Calculated properties

| crystal | symmetry | theory | remark | ΔH_mix relative to Mn₂AlB₂ (Cmmm) and V₂AlB₂ (Cmmm) [meV/atom] |
|---|---|---|---|---|
| Mn3VAl2B4 | Cm | LDA | doubtful: it includes the strain energy of another functional's geometry | -12.68 |